r²SCAN run on Au4AgSr2Ge3 [P-4m2, tetragonal] finished: reflectance (450 nm) = 57 %, reflectance (550 nm) = 58 %, reflectance (633 nm) = 56 %, reflectance (650 nm) = 55 %
r2SCAN+U run on Mg2Mn3O8 [P63mc] finished: mean Bader charge (Mg) = 1.76 e, mean Bader charge (Mn) = 2.01 e, mean Bader charge (O) = -1.19 e
r²SCAN run on Mo3Al2Si4 [C2] finished: volume = 14 Å³ per atom
r²SCAN run on Hg2Th [P63/mmc, hexagonal] finished: reflectance (450 nm) = 48 %, reflectance (550 nm) = 62 %, reflectance (633 nm) = 64 %, reflectance (650 nm) = 64 %
r2SCAN+rVV10 run on CmHBr2 [P63/mmc, hexagonal] finished: electrons per atom (filled shells, Cm 6d) = 1.9, electrons per atom (filled shells, Cm 5f) = 7.1, band centre from the valence band top (filled shells, Cm 5f) = -1.96 eV, electrons per atom (filled shells, H 1s) = 1.1, band centre from the valence band top (filled shells, H 1s) = -2.31 eV, electrons per atom (filled shells, Br 4p) = 5.2
r2SCAN+U run on LiCrW2O8 [C2/c] finished: bulk modulus = 131 GPa
r²SCAN run on Zn3Pd4Y2 [Cmce, orthorhombic] finished: interband ε2 (3 eV) = 12, interband ε2 (5 eV) = 6.3
r2SCAN+rVV10 shifted to the HSE06 gap run on TaK3Te2S2 [Fmm2, orthorhombic] finished: refractive index at 589 nm (along a) = 2.26, refractive index at 589 nm (along b) = 2.60, refractive index at 589 nm (along c) = 2.36
r²SCAN run on Fe2NiPt5 [Pbam] finished: nearest neighbours (Fe–Pt) = 2.62 Å, nearest neighbours (Ni–Pt) = 2.64 Å
r²SCAN run on SnAu3Mg [Pmmn, orthorhombic] finished: resistivity times mean free path along worst axis = 16.8 ×10⁻¹⁶ Ω m²
r2SCAN+rVV10 run on HgTlNaCl4 [P21/m, monoclinic] finished: mean Bader charge (Na) = 0.89 e, mean Bader charge (Tl) = 0.78 e, mean Bader charge (Hg) = 0.84 e, mean Bader charge (Cl) = -0.63 e
r2SCAN+U+rVV10 run on PbFe2Cl8 [C2/m] finished: electrons per atom (filled shells, Pb 6s) = 2.0, band centre from the valence band top (filled shells, Pb 6s) = -5.91 eV, electrons per atom (filled shells, Pb 6p) = 1.2, electrons per atom (filled shells, Fe 3d) = 5.8, band centre from the valence band top (filled shells, Fe 3d) = -5.28 eV, electrons per atom (filled shells, Cl 3p) = 5.5
r2SCAN+rVV10 run on RhPd2Te6 [P-31m, trigonal] finished: energy of formation = -0.4 eV per atom
r2SCAN+rVV10 run on SrTl2NaBr5 [Cmc21, orthorhombic] finished: calculated least direct gap = 3.59 eV, calculated band gap with spin-orbit coupling = 3.22 eV
r2SCAN+rVV10 shifted to the HSE06 gap run on AcRbSeS [R3m, rhombohedral] finished: refractive index at 589 nm (across c) = 2.23, refractive index at 589 nm (along c) = 2.14
r²SCAN run on HgSrO2 [R-3m, rhombohedral] finished: electron mass (in the ab plane) = 0.96 m_e, electron mass (along c) = 0.36 m_e